Calculated properties

| Crystal | Space group | System | Theory | Remark | Result | observed |
|---|---|---|---|---|---|---|
| zinc-blende CuBr | - | - | HSE06 | - | theoretical band gap 2.21 eV | band gap 2.91 eV (zinc blende, 300 K) |
| TiSiC2 | P3m1 | +2% uniaxial strain along [0001] | PBEsol | doubtful | mean electron mass 0.29 electron masses | - |
| ilmenite MgTiO3 | - | - | HSEsol | - | theoretical band gap 5.26 eV | band gap 3.7 eV (geikielite) |
| Ni3PtAl4 | Im-3m | - | PET-OMAD-S (machine-learned potential) | - | bulk modulus 165 GPa | - |